SrMg2O3 (#164)
functional: DFT (r2SCAN)
density: 4.365 g/cc
nearest-neighbor distance averaged over all atoms: 2.228 Å
cell length a: 3.191 Å
unit-cell parameter c: 7.946 Å
average of the 6 shortest interatomic distances from the Mg site: 2.185 Å

Al6PAs4Sb (#156)
functional: hybrid DFT (HSE06)
calculated minimum direct band gap: 1.264 eV
directional harmonic mean hole mass ⟨1/mh*⟩⁻¹: 0.290 m0

NaBrF2 (#194), under 8 GPa pressure
functional: hybrid DFT (HSE06)
calculated VBM–CBM gap: 2.64 eV

Ca3SbBr3 (#221)
functional: MACE-MPA-0 (machine-learned potential)
formation energy: -1.81 eV atom⁻¹